1. SrSiAs₂ in I4̄2d, tetragonal: r2SCAN hole mass (harmonic mean over directions) 0.303 m_e